DFT results

| crystal | symmetry | case | method | share of the heat-carrying phonons' scattering that is by four-phonon collisions at 300 K by the Boltzmann equation in r2SCAN [%] | free path beyond which half of the heat is carried at 300 K by the Boltzmann equation in r2SCAN [nm] |
|---|---|---|---|---|---|
| RbK₂AgAl₄O₈ | P2₁2₁2₁ | temperature: 300 | r²SCAN+rVV10 | 16.9 | 1.5 |